First-principles data

CoMoSi4 (P4/mmm) was studied in DFT-PBEsol, where its electron-phonon resistivity at 300 K equals 35.9 uOhm cm.

Within DFT (r2SCAN), CaF2-type platinum dialuminide is found to have an electron-phonon resistivity at 300 K of 6.9 uOhm cm.